First-principles data

crystal; space group; functional; hole eff. mass (directional harmonic avg.) [mₑ]
Pb3ZnSe4; Amm2; WC; 0.142